Q: What does SCAN give for the (111) antifluorite magnesium germanide surface (Fm-3m) (18.4 Å thin film)?
A: The EA is 2.7 eV.

Task: estimate the LAK result for orthorhombic platinum digermanide (PtGe<sub>2</sub>) (Pnnm).
Answer: density of states within about 0.4 eV of the Fermi energy 0.332 states/eV per atom

Q: What does r²SCAN+D3(BJ) give for the (11-20) trigonal AlGaN<sub>2</sub> surface (P3m1) (9.5 Å thin film) (remark: doubtful: it includes the strain energy of another functional's geometry)?
A: The surface energy is 2.4 J/m^2.

Task: estimate the r²SCAN result for the (010) surface of Ta2O5 (Pmmn) (6.6 Å film).
Answer: EA 3.6 eV
In the lab, Ta2O5 (phase not stated) shows an electron affinity of 3.3 eV.